With r2SCAN, we obtain for CdZn3S2Te2 (space group Cmm2) (under biaxial strain of -2% in the (010) plane) an E_strain of 6.818 meV per atom and a mean biaxial stress (tension positive) of -2.042 GPa.